Calculated properties

Calculations on the reaction RuCpEt(CO)2 → Ru(C5H5)(CO)2* + Et* (RuCpEt(CO)2 = dicarbonyl(cyclopentadienyl)(ethyl)ruthenium) on pristine Pt(111) (1.07 nm² cell) with r2SCAN+rVV10 (remark: its electronic state is in doubt) yield an atoms-in-molecules (AIM) charge of the reacting Pt atom at the transition state of 0.01 e, an atoms-in-molecules (AIM) charge of the reacting Ru atom at the transition state of 0.77 e and an atoms-in-molecules (AIM) charge of the reacting C atom at the transition state of -0.24 e.